Calculated properties

PBEsol gives LiAgGa2Se4 (I-42m) (remark: doubtful) a ⟨ε∞⟩ of 7.691 and a long-wavelength index of refraction (isotropic average) of 2.773.

PBEsol predicts that B2PAs (P-4m2) (at 4 GPa) (remark: doubtful) has a ⟨ε∞⟩ of 9.659 and a long-wavelength index of refraction (isotropic average) of 3.108.

EV93 predicts that Tl2ZnF4 (I4/mmm) has a ⟨ε∞⟩ of 3.313, a long-wavelength index of refraction (isotropic average) of 1.820 and a birefringence Δn (ne − no) of -0.010.

PBEsol gives CsMg4As3 (P4/mmm) (remark: doubtful) a ⟨ε∞⟩ of 7.687 and a long-wavelength index of refraction (isotropic average) of 2.772.

PBEsol gives Na2LiWO3F3 (R3) a ⟨ε∞⟩ of 2.578, a long-wavelength index of refraction (isotropic average) of 1.606 and a birefringence Δn (ne − no) of -0.108.

PBEsol gives CaZn7O8 (P3m1) (remark: doubtful) a ⟨ε∞⟩ of 4.830 and a long-wavelength index of refraction (isotropic average) of 2.198.

PBEsol gives Cs6Au2I3Br (C2) a ⟨ε∞⟩ of 3.128 and a long-wavelength index of refraction (isotropic average) of 1.769.

PBEsol gives SrCAs2 (R-3m) (remark: doubtful) a ⟨ε∞⟩ of 9.605 and a long-wavelength index of refraction (isotropic average) of 3.099.

r2SCAN predicts that Sc3AlGeO8 (Cm) has a ⟨ε∞⟩ of 3.891 and a long-wavelength index of refraction (isotropic average) of 1.973.

PBEsol predicts that NaCuC2 (P4/mmm) (+0.5% uniaxial strain along [100]) (remark: doubtful) has a ⟨ε∞⟩ of 4.872 and a long-wavelength index of refraction (isotropic average) of 2.207.

PBEsol predicts that RbBiTe2 (R-3m) (remark: doubtful) has a ⟨ε∞⟩ of 11.59 and a long-wavelength index of refraction (isotropic average) of 3.404.

r2SCAN+D3(BJ)-ATM gives AgTlI4 (I-4) (at 3 GPa) (remark: doubtful) a ⟨ε∞⟩ of 7.014 and a long-wavelength index of refraction (isotropic average) of 2.648.